Simulation summary

Calculations on Al_Cd in Hg2CdSeTe2 (C2) (1 out of 4) with GGA-PBEsol yield a substitution energy of 0.4 eV. Calculations on Hg substituting for Cu in CuHf2Bi3 (P-4m2) (1 in 4) with PET-OMAD-S (machine-learned potential) yield a substitution energy of -0.3 eV. Calculations on Ta_Nb (site 3 of 5) in SnVNb14 (P4/mmm) (1 out of 28) with r²SCAN+SOC yield a substitution energy of 0.1 eV. Calculations on Sn substituting for In in Mg2Pd9In (P4/mmm) (1 in 4) with GGA-PBEsol yield a substitution energy of -0.4 eV. Calculations on Au_Pt in SnPt3Ca2 (R-3m) (1 out of 12) with r2SCAN meta-GGA yield a substitution energy of 0.7 eV. With HSE06 hybrid DFT, we obtain for Y_Sr (site 1 of 2) in alpha-SrSiO3 (1 out of 6) (remark: doubtful: it includes the strain energy of another functional's geometry) a substitution energy of 2.0 eV. With optB88-vdW, we obtain for Zn_Ga in GaAgSTe (Cc) (1 out of 8) (remark: doubtful: it includes the strain energy of another functional's geometry) a substitution energy of 0.6 eV. Calculations on P substituting for N (next to 5 Sc and 1 Ti) in Sc2TiN3 (I4/mmm) (1 in 15) with HSE06 hybrid DFT yield a substitution energy of 3.9 eV. With HSE06 hybrid DFT, we obtain for Ge_Al (next to 8 Al and 4 V) in Al2V (Fddd) (1 out of 32) a substitution energy of 0.4 eV. With DFT-LDA, we obtain for a vanadium-on-Ti substitution in RuTi2Sr3O9 (Cmmm) (1 out of 4) (remark: doubtful: it includes the strain energy of another functional's geometry) a substitution energy of 1.8 eV. With GGA-PBEsol, we obtain for a vanadium-on-Ti substitution (site 2 of 2) in Ti4Bi2O11 (C2/m) (1 out of 8) a substitution energy of 2.3 eV. Calculations on Fe_Nb (7-fold site) in Nb5Se4 (I4/m) (1 out of 15) with PET-OMat-S (machine-learned potential) yield a substitution energy of 1.2 eV.